Calculated properties

trigonal Ga1 H2 N1 in P-3m1, #164; r²SCAN+D4; net spin moment: 0.00 μ_B/atom